Computed values

r2SCAN+rVV10 gives rock-salt AlN co-doped with 16.7 at.% Zn and 8.33 at.% V (cation basis) (cell and ions relaxed to zero stress, single Al₃₆Zn₈V₄N₄₈ SQS cell) an effective coordination number of Al of 5.8, a mean bond length of Al of 2.026 Å, an effective coordination number of V of 4.6, a mean bond length of V of 1.923 Å, an effective coordination number of Zn of 5.8 and a mean bond length of Zn of 2.129 Å.
HSE06 hybrid DFT predicts that H on O's site in rhombohedral YOF (R-3m) (remark: the carriers may be the host's own; a further charge may be stable; this method missed its lab check) has a highest stable charge of 1 e and a lowest stable charge of -1 e.
r2SCAN-D4/SMD//B3LYP-D4 predicts that the aqueous cleavage of the Si-H bond of SiH(SiH3)2-H (a cluster model of silicon) by HF2⁻ (2 further explicit waters, etchant at 1 mol/L, associative path) (remark: this method missed its lab check) has a Gibbs energy barrier at 25 °C (largest rise from the reactants or any minimum reached first) of 72.5 kJ/mol and a log10 of the Eyring rate per bond in s⁻¹ (25 °C, 1 mol/L of etchant) of 0.1.
RPBE on r2SCAN+rVV10 geometries gives a single Au atom on free-standing 1L 1H-MoS₂ with one S vacancy in the upper face at ε = +4% (biaxial tension) (remark: not checked against measurements; from below, a trap on the path costs more to leave) a barrier to pass through the sheet from where it lands (from above) of 4.39 eV and a barrier to pass through the sheet from where it lands (from below) of 2.64 eV.
HSE06 on r2SCAN geometries gives an O atom (bonded to 3 In and 1 Ga; to 2 In and 1 Ga without the defect; 2.49 Å from the defect) at interstitial H (charge -1; as H on metal; nearest metals Zn at 1.7 Å, In at 1.9 Å, Ga at 2.4 Å, Zn at 3.2 Å and In at 3.3 Å) in amorphous oxide with a metal composition of In:Ga:Zn = 3:1:2 (remark: such values missed their lab check; a learned potential made the glass; usually not the lowest form at this charge) a quadrupole coupling C_Q of ¹⁷O of -3.44 MHz.
ωB97M-V/SMD//B3LYP-D4 predicts that H₂F₃⁻ attack on the germanium model cluster GeH(GeH₃)₂-H in water with cleavage of the Ge–H bond (3 extra explicit H2O, [etchant] = 1 M, direct route, no adduct) (remark: this method missed its lab check) has a Gibbs energy of the reactant complex relative to the separated reactants (25 °C) of 28.9 kJ/mol, a Gibbs energy of the transition state relative to the separated reactants (Ge-F forms, Ge-H breaks and H transfer, 25 °C) of 134.6 kJ/mol and a Gibbs energy of the product complex relative to the separated reactants (25 °C) of 19.0 kJ/mol.
r2SCAN+rVV10 predicts that a shorted capacitor of tetragonal (P4mm) KNbO3 (001) between Co-ended CoAl(001) electrodes (17 cation planes thick, ending in KO, CsCl-type CoAl strained to fit the film, abrupt single-domain model) (remark: the same calculation in HSE06 missed its lab check; sensitive to spin; carriers spilled into the film in r2SCAN+rVV10, so barriers and fields reflect a pinned band edge, not the interface) has an electron barrier (interface that the polarization points away from) of 0.68 eV, an electron barrier (interface that the polarization points toward) of -0.08 eV, a hole barrier (interface that the polarization points away from) of 1.29 eV and a hole barrier (interface that the polarization points toward) of 2.06 eV.
ωB97M-V//ωB97X-D3(BJ) predicts that the dissociation of B(CF₃)Cl₂⁺ into BCl₂⁺ and CF₃ in the gas phase (remark: not checked against measurements) has a dissociation energy at 0 K of 0.42 eV.
transition-state theory on r2SCAN+rVV10 gives bis(diethylamino)silane adsorbed on a full inhibitor layer of aniline (bound by aniline → C6H6N* + ½ H2; 2.6 per nm²) on Mo(110) (clean surface) (1.54 nm² surface unit cell, gas-phase pressure of 10 Pa) (remark: not checked against measurements; with estimated vibrations) a log10 of the equilibrium fractional coverage by the intact molecule, ignoring reactions (250 °C) of -8.2.
B3LYP-D4/C-PCM with no outer waters predicts that aqueous [Cu(CH3O3S)(H2O)3] (roughly tetrahedral, singlet, ligand bound by 1 sulfuryl O; ligand, in any protonation state: methanesulfonate) has a highest harmonic wavenumber of 3825 cm-1.
CCSD(T)//ωB97X-D3(BJ) predicts that gaseous Hf(NH2)(NMe2) (name: amido(dimethylamido)hafnium) (remark: not checked against measurements) has a vertical ionization energy of 6.38 eV and an adiabatic ionization energy of 6.21 eV.
r2SCAN meta-GGA gives a Ga atom (bonded to 4 O at 1.81 to 1.87 Å) (the higher in coupling of 2 such) in low-density amorphous InGaZnO₄ (5.24 g/cm³) (defect-free quenched configuration #5) (remark: such values missed their lab check; a learned potential made the glass) a quadrupole coupling C_Q of ⁷¹Ga of 14.7 MHz and a field-gradient asymmetry η of 0.48.
ωB97M-V//ωB97X-D3(BJ) predicts that gaseous SiBr2 (name: dibromosilylene) has a Si 3p share of the extra electron's orbital in the relaxed anion of 83 %, a Br 4p share of the extra electron's orbital in the relaxed anion of 14 % and a root-mean-square radius of the extra electron's orbital in the relaxed anion of 2.0 Å.
HSE06 on r2SCAN geometries predicts that a Zn atom (bonded to 4 O; 3.99 Å from the defect) at an O vacancy holding one H (charge +1; as H on metal; the missing O was bonded to 3 In and 1 Zn; nearest metals In at 2.0 Å, In at 2.4 Å, In at 2.5 Å, Zn at 2.9 Å and In at 3.4 Å) in amorphous oxide with a metal composition of In:Ga:Zn = 5:1:3 (remark: such values missed their lab check; a learned potential made the glass; the structure isn't a minimum in HSE06; the sign means little, as η is near 1) has a quadrupole coupling C_Q of ⁶⁷Zn of 21.8 MHz.
scalar-relativistic r2SCAN gives an isolated pair of neutral Zn and Pb atoms (lowest electronic state found) a highest occupied orbital energy (0.8 Å apart) of -6.69 eV, a highest occupied orbital energy (0.9 Å apart) of -6.63 eV, a highest occupied orbital energy (1 Å apart) of -5.71 eV, a highest occupied orbital energy (1.1 Å apart) of -5.22 eV, a highest occupied orbital energy (1.2 Å apart) of -5.31 eV and a highest occupied orbital energy (1.3 Å apart) of -5.47 eV.
ωB97M-V/SMD//B3LYP-D4 gives Sn–O bond cleavage in Sn(OH)₃-OSn(OH)₃ (a cluster model of SnO₂) by HF₂⁻ in aqueous solution (plus 3 explicit H2O, etchant conc. 1 M, route beginning with attachment of the incoming group to the metal) (remark: this method missed its lab check; includes the metal's uptake of water; the metal may hold too few waters; forms with a further bridge, which can be much lower, were left out) an electronic energy of the reactant complex relative to the separated reactants of -130.4 kJ/mol, an electronic energy of the first transition state relative to the separated reactants (Sn-F forms and H transfer) of -119.2 kJ/mol, an electronic energy of the first intermediate relative to the separated reactants (with the bond whole and a new group other than water on the metal) of -181.1 kJ/mol, an electronic energy of the second transition state relative to the separated reactants (Sn-F forms and H transfer) of -141.3 kJ/mol, an electronic energy of the second intermediate relative to the separated reactants (with the bond whole and a new group other than water on the metal) of -221.4 kJ/mol and an electronic energy of the third transition state relative to the separated reactants (Sn-O breaks) of -170.3 kJ/mol.
LAK on r2SCAN geometries gives an O atom (bonded to 3 In and 2 Zn at 2.11 to 2.32 Å) in amorphous ternary oxide containing indium and zinc in a mole ratio of 2 to 1 (defect-free quenched configuration #1) (remark: such values missed their lab check; a learned potential made the glass; the sign means little, as η is near 1) a quadrupole coupling C_Q of ¹⁷O of 1.86 MHz.
r2SCAN ΔSCF on HSE06 geometries predicts that an O atom (bonded to 4 Hf at 2.07 to 2.31 Å; 5.6 Å into the amorphous HfO2 from the interface) in a stack of amorphous HfO₂ film on amorphous SiO₂ (remark: atoms' shifts narrowly missed their lab check; one small model of the interface) has a core-level O 1s binding-energy shift (relative to the mean line inside the amorphous HfO2) of -0.09 eV.
HSE06 on r2SCAN+rVV10 geometries gives substitutional Y_Zr defect at the (010) 180° domain wall of Pca2_1 ZrO₂ (Pbca-type wall (tetragonal X2⁻ mode changes sign, polar layers in register), net charge -1, defect at fractional position (0, 0, 0) of the nonpolar parent, wall area 54 Å² per defect, wall migration by the shift-across path (O crosses the cation plane)) (remark: not checked against measurements) a barrier for the same area of wall without the defect of 0.768 eV.
HSE06 hybrid DFT predicts that V_O in a-In-Ga-Zn-O (In:Ga:Zn = 4:1:1) (mean across sites) (remark: a learned potential made the glass; not checked against measurements) has a lowest single-hop barrier (charge +2, the vacancy moves) of 0.58 eV.
PW6B95-D3(BJ)//ωB97X-D3(BJ) predicts that the gas-phase silylation Cu(acac)2 + Si2H6 → Cu(SiH3)(acac) + SiH3OC(CH3)(CHC(CH3)(O)) (acac: acetylacetonate) (remark: not checked against measurements) has an activation enthalpy at 298 K (from separated reactants, doublet path) of 112.7 kJ/mol.
r2SCAN meta-GGA predicts that a Pt-on-Al substitution (Pt_Al) in CuAu-ordered Ga₀.₅Al₀.₅As (P4̄m2, tetragonal) (atomically ordered alloy) (remark: this charge state isn't settled) has a Bader charge of the Pt atom (defect charge +1) of -0.32 e, a Bader charge of the Pt atom (defect charge 0) of -0.35 e and a Bader charge of the Pt atom (defect charge -1) of -0.38 e.
r2SCAN+rVV10//rev-vdW-DF2 predicts that the reaction P2* → 2 P* on Ni-terminated δ-Ni2Si(100) (axes b < a < c) (remark: the same calculation in rev-vdW-DF2 missed its lab check; the saddle has no imaginary mode on a rigid slab; the barrier may be too low, as DFT didn't follow the whole path) has an activation barrier from the adsorbed reactant of 0.26 eV.
LAK + Boltzmann transport with a constant mean free path gives cubic dititanium carbide (after r2SCAN structural relaxation) (remark: not checked against measurements) a transverse orbital magnetoresistance Δρ/ρ (averaged over three axes, with field times mean free path at 100 T nm) of 2.2 %, a transverse orbital magnetoresistance Δρ/ρ (averaged over three axes, with field times mean free path at 1000 T nm) of 46 %, a longitudinal orbital magnetoresistance Δρ/ρ (averaged over three axes, with field times mean free path at 100 T nm) of 0.65 % and a longitudinal orbital magnetoresistance Δρ/ρ (averaged over three axes, with field times mean free path at 1000 T nm) of 8.7 %.